DFT results

Crystal, Symmetry, System, Method, Average transverse strain [%]
trigonal TiSSe, "P-3m1, trigonal", uniaxial strain ε = +2% along [1-100], PBE+D3(BJ), -0.365
tetragonal VTiTa3C5, "I4mm, tetragonal", uniaxial strain ε = +2.25% along [001], DFT-PBE, -0.332
ferroelectric LiNbO3, R3c, +2% uniaxial strain along [11-20], DFT-PBEsol, -0.425
rhombohedral SnNiAs2, "R3m, rhombohedral", uniaxial strain ε = +1% along [11-20], DFT-PBE, -0.386
WC-type MoN, -, uniaxial strain ε = +2% along [1-100], DFT-PBEsol, -0.434
rhombohedral Co7Mo3Nb3, "R3m, rhombohedral", uniaxial strain ε = -2% along [0001], DFT (LDA), 0.534
tetragonal Ni3PtCo3W, "P-4m2, tetragonal", uniaxial strain ε = -2% along [110], DFT-r2SCAN, 0.505
β-Ge3N4, "P6_3/m, hexagonal", uniaxial strain ε = +1.6% along [0001], DFT-PBE, -0.316